DFT results

r²SCAN+rVV10 predicts that GaN, layered hexagonal, buckling suppressed by constraint, cation-site dopants Zn (12.5%) and W (4.17%) (stress-free, Ga40Zn6W2N48 SQS supercell, one configuration) has a Ga effective coordination number of 3.6, a mean bond distance of Ga to its bonded neighbours of 1.942 Å, a Zn effective coordination number of 3.5, a mean bond distance of Zn to its bonded neighbours of 2.003 Å, a W effective coordination number of 3.8 and a mean bond distance of W to its bonded neighbours of 1.896 Å.